Formula  Case  Method  Remark  Result
the aqueous cleavage of the Ge-Si bond of Ge(SiH3)(OH)2-SiH3 (a cluster model of SiGe) by HO2⁻ (keeping its O-O bond)  3 further explicit waters, etchant at 1 mol/L, associative path  ωB97M-V/C-PCM//B3LYP-D4  this method missed its lab check; the change with temperature is unreliable; ωB97M-V's barriers for Ge and SiGe are far above those from measured etch rates  common logarithm of the transition-state theory (TST) rate per bond per second in 1 molar etchant at 80 °C -1.0
the aqueous cleavage of the Si-O bond of SiH3-OSiH3 (a cluster model of hydrogen silsesquioxane) by water (helped by H3PO4)  3 further explicit waters, etchant at 1 mol/L, direct path with no adduct  ωB97M-V/C-PCM//B3LYP-D4  this method missed its lab check; the change with temperature is unreliable  common logarithm of the transition-state theory (TST) rate per bond per second in 1 molar etchant at 80 °C -1.2; common logarithm of the transition-state theory (TST) rate per bond per second in 1 molar etchant at 160 °C -0.3
Si-O bond-breaking step in wet etching of SiO2 (modeled by the Si(OSiH3)(OH)2-OSiH3 cluster) by liquid water  pure water, 3 explicit water molecules added, via the associative pathway  LC-ωPBE-D3(BJ)/SMD//B3LYP-D4  this method missed its lab check; the change with temperature is unreliable  lg(k/s⁻¹) per bond from Eyring theory in pure H2O at 80 °C -2.1; lg(k/s⁻¹) per bond from Eyring theory in pure H2O at 160 °C -1.2
aqueous cleavage of the Si-N bond of Si(NH2)2F-NHSiH3 (a cluster model of silicon nitride) by acetic acid  associative pathway, 3 additional explicit waters, etchant concentration 1 mol/L  r²SCAN-D4/SMD//B3LYP-D4  this method missed its lab check; the change with temperature is unreliable; probably overstates the barrier, as another protonated group would leave first; ωB97M-V's Si-N barriers are far below those from measured etch rates  common logarithm of the transition-state theory (TST) rate per bond per second in 1 molar etchant at 80 °C 5.8